DFT results

crystal  symmetry  case  method  remark  result
A15 Nb3Pt  -  -  AM05  doubtful: the average over energy may be far from the value at the Fermi level itself, and can even change the other way  density of states within about 0.4 eV of the Fermi level 1.111 states/eV per atom
Sc4RhPd2Au  R-3m  -  PET-OMAD-S (machine-learned potential)  without LO-TO splitting  top optical phonon 250 cm⁻¹
Au3InSb2  I4/mmm  (110) surface, 8.4 Å film  DFT-LDA  doubtful: it includes the strain energy of another functional's geometry  surface energy 0.7 J/m²
rhenium(VI) oxide  P6/mmm, hexagonal  (10-10) facet, 9.3 Å thin film  MACE-MPA-0 (machine-learned potential)  -  surface energy 1.2 J/m²
VRu2Ni  P4/mmm  -  DFT (PBEsol)  -  density of states within about 0.4 eV of the Fermi level 0.822 states/eV per atom
Nb3B2  P4/mbm, tetragonal  Mg on the Nb site (12-fold site), 1 of 18 replaced  SevenNet-0 (machine-learned potential)  -  substitution energy 1.1 eV
Sr3Ag2Zn2P4  P-3m1, trigonal  Se on the P site (4-fold site), 1 of 16 replaced  vdW-DF-C09  -  density of states within about 0.4 eV of the Fermi level 0.159 states/eV per atom
PtAg  Pmmn, orthorhombic  (010) facet, 9.4 Å thin film  PET-OMAD-S (machine-learned potential)  doubtful: the cells may differ in a second way, such as a distortion that only some of them made, so their differences needn't come from the stated change  surface energy 1.2 J/m²
Ti2Mo5  R-3m, rhombohedral  Pb on the Mo site (site 2 of 3), 1 of 20 replaced  r2SCAN+rVV10+SOC  -  density of states within about 0.4 eV of the Fermi level 0.772 states/eV per atom
MgHf2Ir3  P4/mmm  (101) surface, 6.0 Å film  DFT (PBEsol)  -  density of states within about 0.2 eV of the Fermi level 0.652 states/eV per atom
ScNi4Zn  F-43m, cubic  neutral Zn-on-Ni antisite, 24-atom supercell  r2SCAN meta-GGA  -  mean outward shift of the defect site's first shell of neighbours 0.012 Å; largest shift of a host atom 0.051 Å
Cd2CuP2O8  P-1, triclinic  (001) facet, 13.0 Å thin film  DFT-LDA  doubtful: it includes the strain energy of another functional's geometry  surface energy 0.5 J/m²